Computed values

Compound  Symmetry  System  Functional  Remark  Cell spin magnetic moment [μB]  Largest atomic spin magnetic moment [μB]
chalcopyrite CuGaS2  I-42d  Bi substituting for S, 1 in 16  r2SCAN+rVV10  -  1  0.207
AgCuCdSiS4  I-4  Sb substituting for Cd, 1 in 4  HSE06  doubtful  0.500  0.227